Simulation summary

Calculations on rhombohedral Cu2 Ir1 Ni1 O6 [R3] with r2SCAN+U yield a volume of 10.0 Å^3/atom.